Calculated properties

[rMS-RPBEl] LiIr2Si [Fm-3m]: volume = 12.0 Å³/atom
[r²SCAN+rVV10] Ta-Ni-Rh compound Ta2NiRh [P2/m, no. 10], 2 + 2 superlattice: volume = 14.8 Å³/atom